* BaCu₂O₂ [I4₁/amd]: DD-RSH-CAM calculated largest eigenvalue gap in the neighborhood of the Fermi level 3.539 eV, calculated ε(lowest unoccupied) − ε(highest occupied) 3.539 eV
* FeRh5Ga4 [P4/mmm], (110) surface, 4.2 Å film: HSEsol net spin moment 0.5 μB per atom
* MnFe₂PdNi₂, slab cut parallel to the (110) plane, about 7 Å thick (on the ordered crystal's own axes), with Pt for the outermost Mn: r²SCAN net spin moment 1.7 μB per atom
* MgRh₂Ni [I-4m2]: SevenNet-l3i5 (machine-learned potential) formation energy from the elements -0.2 eV/atom